Simulation summary

formula & symmetry & case & method & remark & segregation energy per Sb atom from the bulk to the relaxed fracture surface (negative for an embrittler) [eV] & change in relaxed work of separation ΔW$_{sep}$/W$_{sep}$,0 relative to the pure crystal [%] \\
\hline
Fe & Im-3m & cleavage through a sheet of Sb on Fe sites in the (100) plane, 3.22 Sb per nm² or 1 per 4 primitive cells of the plane, neutral cell, cut between atomic planes 1.39 Å apart & r2SCAN on rescaled PBEsol geometries & the same calculation in PBEsol missed its lab check & -2.17 & -22.2 \\